First-principles data

formula; space group; method; result
BaTeSe4; C2/c; r2SCAN+rVV10; "number of electrons in occupied 4p states per Se atom 4.5; occupied Se 4p band centre relative to E_F -2.89 eV"
Mg3Ga4Al; Pmma; r2SCAN; "number of electrons in occupied 4s states per Ga atom 1.4; occupied Ga 4s band centre relative to E_F -5.88 eV; number of electrons in occupied 4p states per Ga atom 2.5; occupied Ga 4p band centre relative to E_F -3.45 eV; number of electrons in occupied 3p states per Al atom 2.1; occupied Al 3p band centre relative to E_F -4.67 eV"
FrLiSO3·2H2O; Cm; r2SCAN; "number of electrons in occupied 1s states per H atom 0.4; mean energy of the filled hydrogen 1s states measured from the valence band edge -7.77 eV; number of electrons in occupied 3p states per S atom 2.1; mean energy of the filled sulfur 3p states measured from the valence band edge -5.08 eV; number of electrons in occupied 2p states per O atom 5.0; mean energy of the filled oxygen 2p states measured from the valence band edge -3.86 eV"
AcGa3(BO3)4; R32; r2SCAN; "number of electrons in occupied 5f states per Ac atom 0.4; mean energy of the filled actinium 5f states measured from the valence band edge -2.81 eV; number of electrons in occupied 2p states per B atom 1.0; mean energy of the filled boron 2p states measured from the valence band edge -4.55 eV; number of electrons in occupied 2p states per O atom 4.9; mean energy of the filled oxygen 2p states measured from the valence band edge -2.94 eV"